MACE-MPA-0 (machine-learned potential) run on RhNiCuZn in F-43m, (110) surface, 10.2 Å film finished: surface energy = 1.53 J/m²
GGA-PBEsol run on Co2AgCu in I4/mmm, tetragonal, Pd-on-Cu substitution, 1 in 9 finished: substitution energy = -0.22 eV
GGA-PBEsol run on TiW (1 1 0) in Cmme, orthorhombic, 5.1 Å film finished: surface energy = 2.92 J/m²
optPBE-vdW run on SrCaMnSe3 in Cmcm, I substituting for Se (6-fold site), 1 in 18 (remark: not the ground state) finished: net spin moment of the cell = 29 μB, largest spin moment on one atom = 4.112 μB